Calculations on gaseous Hf(NH2)2(NMe2) (name: diamido(dimethylamido)hafnium) with ωB97M-V//ωB97X-D3(BJ) yield a weight of Hf-centered 5d orbitals in the vertical-ionization hole orbital of 58 %, a weight of Hf-centered 6s orbitals in the vertical-ionization hole orbital of 36 %, an ionized-orbital character not attributable to occupied free-atom shells (vertical ionization) of 4 % and an RMS radius of the orbital vacated by vertical ionization of 1.8 Å.
Calculations on gaseous HfMe (name: methylhafnium) with ωB97M-V//ωB97X-D3(BJ) (remark: spin-contaminated) yield a weight of Hf-centered 5d orbitals in the vertical-ionization hole orbital of 83 %, a weight of Hf-centered 6s orbitals in the vertical-ionization hole orbital of 8 %, an ionized-orbital character not attributable to occupied free-atom shells (vertical ionization) of 9 % and an RMS radius of the orbital vacated by vertical ionization of 1.5 Å.
Calculations on gaseous HfMe(NMe2)2 (name: bis(dimethylamido)(methyl)hafnium) with ωB97M-V//ωB97X-D3(BJ) yield a weight of Hf-centered 5d orbitals in the vertical-ionization hole orbital of 63 %, a weight of Hf-centered 6s orbitals in the vertical-ionization hole orbital of 30 %, an ionized-orbital character not attributable to occupied free-atom shells (vertical ionization) of 4 % and an RMS radius of the orbital vacated by vertical ionization of 1.7 Å.
Calculations on gaseous HfCp(NH2)2 (name: diamido(cyclopentadienyl)hafnium) with ωB97M-V//ωB97X-D3(BJ) yield a weight of Hf-centered 5d orbitals in the vertical-ionization hole orbital of 63 %, a weight of Hf-centered 6s orbitals in the vertical-ionization hole orbital of 26 %, a weight of C-centered 2p orbitals in the vertical-ionization hole orbital of 5 %, an ionized-orbital character not attributable to occupied free-atom shells (vertical ionization) of 5 % and an RMS radius of the orbital vacated by vertical ionization of 1.8 Å.
Calculations on gaseous HfH(NMe2)2 (name: bis(dimethylamido)hydridohafnium) with ωB97M-V//ωB97X-D3(BJ) yield a weight of Hf-centered 5d orbitals in the vertical-ionization hole orbital of 66 %, a weight of Hf-centered 6s orbitals in the vertical-ionization hole orbital of 28 %, an ionized-orbital character not attributable to occupied free-atom shells (vertical ionization) of 4 % and an RMS radius of the orbital vacated by vertical ionization of 1.7 Å.
Calculations on gaseous Hf(EtCp) (name: (ethylcyclopentadienyl)hafnium) with ωB97M-V//ωB97X-D3(BJ) (remark: spin-contaminated) yield a weight of Hf-centered 5d orbitals in the vertical-ionization hole orbital of 70 %, a weight of Hf-centered 6s orbitals in the vertical-ionization hole orbital of 14 %, a weight of C-centered 2p orbitals in the vertical-ionization hole orbital of 8 %, an ionized-orbital character not attributable to occupied free-atom shells (vertical ionization) of 7 % and an RMS radius of the orbital vacated by vertical ionization of 1.7 Å.
With ωB97M-V//ωB97X-D3(BJ), we obtain for gaseous Hf(NCO) (name: (isocyanato)hafnium) (remark: spin-contaminated) a weight of Hf-centered 5d orbitals in the vertical-ionization hole orbital of 90 %, an ionized-orbital character not attributable to occupied free-atom shells (vertical ionization) of 10 % and an RMS radius of the orbital vacated by vertical ionization of 1.4 Å.
With ωB97M-V//ωB97X-D3(BJ), we obtain for gaseous HfCp(OMe)2 (name: (cyclopentadienyl)dimethoxohafnium) a weight of Hf-centered 5d orbitals in the vertical-ionization hole orbital of 62 %, a weight of Hf-centered 6s orbitals in the vertical-ionization hole orbital of 28 %, a weight of C-centered 2p orbitals in the vertical-ionization hole orbital of 5 %, an ionized-orbital character not attributable to occupied free-atom shells (vertical ionization) of 4 % and an RMS radius of the orbital vacated by vertical ionization of 1.8 Å.
With ωB97M-V//ωB97X-D3(BJ), we obtain for gaseous HfCp2 (name: bis(cyclopentadienyl)hafnium) (remark: a ground state's spin is unsure) a weight of Hf-centered 5d orbitals in the vertical-ionization hole orbital of 53 %, a weight of Hf-centered 6s orbitals in the vertical-ionization hole orbital of 37 %, a weight of C-centered 2p orbitals in the vertical-ionization hole orbital of 5 % and an RMS radius of the orbital vacated by vertical ionization of 1.8 Å.
Calculations on gaseous Hf(NMe2)2(NEtMe) (name: bis(dimethylamido)(ethylmethylamido)hafnium) with ωB97M-V//ωB97X-D3(BJ) yield a weight of Hf-centered 5d orbitals in the vertical-ionization hole orbital of 53 %, a weight of Hf-centered 6s orbitals in the vertical-ionization hole orbital of 35 %, an ionized-orbital character not attributable to occupied free-atom shells (vertical ionization) of 7 % and an RMS radius of the orbital vacated by vertical ionization of 1.8 Å.
With ωB97M-V//ωB97X-D3(BJ), we obtain for gaseous Hf(OEt)3 (name: triethoxohafnium) a weight of Hf-centered 5d orbitals in the vertical-ionization hole orbital of 54 %, a weight of Hf-centered 6s orbitals in the vertical-ionization hole orbital of 41 %, an ionized-orbital character not attributable to occupied free-atom shells (vertical ionization) of 4 % and an RMS radius of the orbital vacated by vertical ionization of 1.7 Å.
Calculations on gaseous HfFCl2 (name: dichlorofluorohafnium) with ωB97M-V//ωB97X-D3(BJ) yield a weight of Hf-centered 5d orbitals in the vertical-ionization hole orbital of 58 %, a weight of Hf-centered 6s orbitals in the vertical-ionization hole orbital of 34 %, an ionized-orbital character not attributable to occupied free-atom shells (vertical ionization) of 7 % and an RMS radius of the orbital vacated by vertical ionization of 1.6 Å.